gallium arsenide (GaAs), gallium–zinc complex (Ga<sub>As</sub>–Zn<sub>Ga</sub>), charge 0, spin 1/2, about Cs symmetry, nucleus: As with 4 Ga at 2.45 to 2.46 Å, 8.03 Å from the atom with the most spin, mean of 2 alike by DD-PBE0 on HSE06 geometries (remark: probably depends on the cell's size; rough, as it's sensitive to the k-mesh) → ⁷⁵As nuclear quadrupole coupling constant -8.08 MHz